| compound | system | functional | remark | atomic s spin population ρ_s in the PAW sphere [electrons] | p component of the local spin magnetization in the PAW sphere [electrons] | d contribution to the atomic spin moment inside the PAW sphere [electrons] |
|---|---|---|---|---|---|---|
| amorphous GaZnO_x (Ga/Zn = 2/1) | Ga atom (neighbours O at 1.79, 1.90, 1.90 and 1.94 Å; nearest metal Ga at 3.09 Å; 4.75 Å from the defect) at an O vacancy (charge +1; the missing O was bonded to 2 Ga and 1 Zn; nearest metals Ga at 1.7 Å, Ga at 1.7 Å, Zn at 2.1 Å, Zn at 3.6 Å and Zn at 3.8 Å) | r2SCAN meta-GGA | a learned potential made the glass; this form is never the stable one in HSE06 | 0.001 | 0.002 | 0.000 |